| Compound | Space group | Method | ρ_ph(300 K) in the ab plane [uOhm cm] | Phonon-induced electrical resistivity in the c direction at 300 K [uOhm cm] | λ | Electronic mean free path at T = 300 K [nm] |
|---|---|---|---|---|---|---|
| ordered Sr0.5Ca0.5Si2 | P-3m1, #164 | PBEsol | 18.64 | 34.71 | 0.229 | 14.69 |